r²SCAN+U predicts that Fr2LiPuI6 (Fm-3m) has a mean atoms-in-molecules (AIM) basin volume for Fr of 48.6 Å³, a mean atoms-in-molecules (AIM) basin volume for Li of 4.3 Å³, a mean atoms-in-molecules (AIM) basin volume for Pu of 22.6 Å³ and a mean atoms-in-molecules (AIM) basin volume for I of 54.1 Å³. DFT-r2SCAN gives Pd3 Pt4 Ta2 (C2/m, monoclinic) a mean atoms-in-molecules (AIM) basin volume for Ta of 12.2 Å³, a mean atoms-in-molecules (AIM) basin volume for Pd of 14.9 Å³ and a mean atoms-in-molecules (AIM) basin volume for Pt of 17.4 Å³. r²SCAN+rVV10 gives Cl8 In2 Pb1 U1 (P2/m, monoclinic) a volume per atom of 31.1 Å³ per atom. DFT-r2SCAN gives ordered Rb0.5K0.5BF4 (R-3m, rhombohedral) a Rb 4p orbital occupancy per atom of 6.0, a centroid of the occupied Rb 4p PDOS (E_VBM = 0) of -6.09 eV, a K 3p orbital occupancy per atom of 6.0, a centroid of the occupied K 3p PDOS (E_VBM = 0) of -8.56 eV, a B 2p orbital occupancy per atom of 0.8 and a centroid of the occupied B 2p PDOS (E_VBM = 0) of -3.91 eV. DFT-r2SCAN gives Au4 Ca2 Ga3 Sn1 (P-4m2, tetragonal) a density of states at the Fermi level of 0.38 per eV per atom. r²SCAN+rVV10 gives C4H9NO2S (P-1, triclinic) an electron effective mass m_e* at 19° to [011] of 2.1 m_0, an electron effective mass m_e* at 23° to [01−1] of 9.2 m_0 and an electron effective mass along a direction 8° from [100] of 12 m_0. r²SCAN+U gives Cs9 Fe2 O8 (C2/c, monoclinic) an E_form of -1.48 eV/atom. DFT-r2SCAN predicts that Ag1 S5 Y6 (C2/m, monoclinic) has an Ag 4d orbital occupancy per atom of 9.7, a silver 4d band centre (filled states only, Fermi level at zero) of -5.83 eV, an Y 4d orbital occupancy per atom of 2.2, a S 3p orbital occupancy per atom of 4.6 and a sulfur 3p band centre (filled states only, Fermi level at zero) of -5.31 eV.